DFT results

- W3Si6C6N14 (P-62m): HSE06 calculated band-gap energy 1.17 eV
- KGaH2 (Cmcm): r2SCAN calculated band-gap energy 1.45 eV
- trigonal LiMo₂S₄F (P3m1): r²SCAN+rVV10 volume 16.3 Å^3/atom
- chalcopyrite GaAlAs2 (I-42d): an optimally tuned hybrid (PBE-based) optimally tuned short-range exact-exchange fraction 28.6 %, second central moment of the Wannier function used in the tuning procedure 3.03 Å²
- alpha-Al₂O₃: PBE bulk modulus K 230 GPa; vs measured: bulk modulus 251 GPa (corundum, adiabatic)
- monoclinic CsInSnCl₆ (P2₁): HSEsol calculated band-gap energy 4.44 eV
- orthorhombic Tl₃Ge₂F₁₁ (Immm): r2SCAN magnetization M 0.00 Bohr magnetons per atom
- orthorhombic Fe₂NBr (Pna2₁): r²SCAN+rVV10 maximum local magnetic moment 2.94 μ_B, μ0M 0.00 T, magnetic energy difference ΔE = E_other − EFM (lowest-energy other order) -330 meV per magnetic atom
- tetragonal Cu₂MgS₂ (P4₂/nmc): HSEsol calculated smallest valence-to-conduction band separation at the same k-point 1.61 eV, ρ 4.15 g cm⁻³, energy above the lowest-energy combination of other phases 65 meV atom⁻¹
- trigonal CoAs₂O₆ (P-31m): r2SCAN calculated smallest valence-to-conduction band separation at the same k-point 1.88 eV
- kesterite Ag₂ZnGeSe₄: r2SCAN r2SCAN electronic dielectric constant 8.40
- Mo4FeNiB4 (P4/mnc): r2SCAN magnetization M 0.00 Bohr magnetons per atom
- cubic Hg₂Zn₂OF₆ (Fd-3m): DD-r²SCANH with spin-orbit coupling calculated band-gap energy 3.72 eV
- monoclinic Fe₃CrO₆ (Cm): r2SCAN calculated band-gap energy 0.75 eV
- tetragonal Ta₂W₂Ni (I4/mmm): PBE ρ 16.41 g cm⁻³, energy above the lowest-energy combination of other phases 130 meV atom⁻¹, cohesive energy Ec 7.61 eV/atom, DOS(EF) 1.21 per eV per atom
- orthorhombic MnTa₂NbS₈ (Pmm2): r²SCAN+rVV10 maximum local magnetic moment 2.52 μ_B, μ0M 0.00 T, magnitude of the spin polarisation of the Fermi-level density of states 0.0 %, magnetic energy difference ΔE = E_other − EFM (lowest-energy other order) -76 meV per magnetic atom